## GdVO$_{3}$ (space group Pnma, no. 62)
r²SCAN+U results
E$_{VBM}$ − E$_{VBM}$(opposite spin): 2.44 eV
energy separation between the spin-up and spin-down conduction band minima: 0.97 eV

## C$_{12}$H$_{12}$CoO$_{6}$ (space group P2$_{1}$/c, no. 14)
r²SCAN+rVV10 results
B/G: 2.34
longitudinal sound velocity v$_{L}$: 5.24 km s⁻¹
shear wave velocity: 2.74 km s⁻¹
Debye velocity: 3.06 km s⁻¹
Debye temp.: 433 K
minimum lattice thermal conductivity κ$_{min}$: 1.3 W/m·K